Calculated properties

CoCu₃Ti₄ (space group P4mm, tetragonal) was studied in GGA-PBEsol, where its lowest optical phonon at the zone centre (negative if imaginary) equals 53.25 cm⁻¹.
LaMgP₂Pt₂ (space group P3̄m1, trigonal) (constrained to the MgLaNi₂P₂ lattice) was studied in HSEsol, where its lowest optical phonon at the zone centre (negative if imaginary) equals 84.07 cm⁻¹.
AuClIRb (space group Cm, monoclinic) (constrained to the KAuICl lattice) was studied in r2SCAN meta-GGA, where its lowest optical phonon at the zone centre (negative if imaginary) equals 51.40 cm⁻¹, its mean electronic relative permittivity equals 2.622 and its long-wavelength refractive index (mean over directions) equals 1.619.
Within GGA-PBEsol, ε-Cu₃Sn (space group Pmmn, orthorhombic) (strained +4.5% in shear between [010] and [100]) is found to have a lowest optical phonon at the zone centre (negative if imaginary) of 90.31 cm⁻¹.
K2NaSbO4 (space group I-4) was studied in r²SCAN+D3(BJ), where its lowest optical phonon at the zone centre (negative if imaginary) equals 52.87 cm⁻¹, its mean electronic relative permittivity equals 2.644, its long-wavelength refractive index (mean over directions) equals 1.626 and its birefringence (extraordinary less ordinary index) equals -0.008.
Within GGA-PBEsol, CsO₂Y (space group P6₃/mmc, hexagonal) is found to have a lowest optical phonon at the zone centre (negative if imaginary) of 45.05 cm⁻¹, a mean lattice thermal conductivity at 300 K of 7.281 W/(m K), a lattice thermal conductivity across the c axis at 300 K of 8.013 W/(m K), a lattice thermal conductivity along the c axis at 300 K of 5.817 W/(m K) and a mean lattice thermal conductivity at 300 K with a single isotope of each element of 7.282 W/(m K).
Within GGA-PBEsol, Pb₃SeSn₂Te₄ (space group R3̄m, rhombohedral) (biaxially strained by -0.8% in the (112̄0) plane) is found to have a lowest optical phonon at the zone centre (negative if imaginary) of 33.08 cm⁻¹.
AsBeK (space group P6̄m2, hexagonal) (constrained to the KBeP lattice) was studied in GGA-PBEsol, where its lowest optical phonon at the zone centre (negative if imaginary) equals 116.7 cm⁻¹.
Within GGA-PBEsol, AuLi3 (space group Pm-3m) is found to have a lowest optical phonon at the zone centre (negative if imaginary) of 195.7 cm⁻¹.
ordered K₀.₅Rb₁.₅PdH₂ (space group Amm2, orthorhombic) (-1.6% uniaxial strain parallel to [010]) was studied in GGA-PBEsol, where its lowest optical phonon at the zone centre (negative if imaginary) equals 36.09 cm⁻¹.
ordered Ge₀.₅Si₁.₅C₃ (space group Cm, monoclinic) (P = 15 GPa) was studied in r2SCAN meta-GGA, where its lowest optical phonon at the zone centre (negative if imaginary) equals 161.5 cm⁻¹.
Ag₂MgSnTe₄ (space group I4̄, tetragonal) (-1.2% uniaxial strain parallel to [100]) was studied in r2SCAN meta-GGA, where its lowest optical phonon at the zone centre (negative if imaginary) equals 27.79 cm⁻¹.
Within GGA-PBEsol, KBiF6 (space group P312) is found to have a lowest optical phonon at the zone centre (negative if imaginary) of 36.74 cm⁻¹.
BMgN₂Na (space group I4̄m2, tetragonal) was studied in BLYP, where its lowest optical phonon at the zone centre (negative if imaginary) equals 167.5 cm⁻¹.
Within GGA-PBEsol, AlLuOY₂ (space group P4/mmm, tetragonal) (P = 5 GPa) is found to have a lowest optical phonon at the zone centre (negative if imaginary) of 125.8 cm⁻¹.
Within SevenNet-0 (machine-learned potential), Ni₂TeY₂ (space group P6̄m2, hexagonal) (biaxially strained by +1% in the (0001) plane) is found to have a lowest optical phonon at the zone centre (negative if imaginary) of 84.60 cm⁻¹.